baddeleyite-type HfO2, Mg-for-Hf substitution neighboring a Si-for-Hf substitution, charge -1, spin 1/2, about C1 symmetry, nucleus: O with 1 Si at 1.83 Å and 2 Hf at 2.10 to 2.11 Å, 2.47 Å from the atom with the most spin by PBEsol on HSE06 geometries (remark: this charge is never the stable one) → isotropic ¹⁷O HFCC -2.99 MHz, anisotropic part b of the ¹⁷O hyperfine interaction (A∥ = a_iso + 2b) -4.81 MHz, eQV_zz/h at the ¹⁷O nucleus -2.57 MHz, integrated spin magnetization in the atom's Voronoi volume 0.029 electrons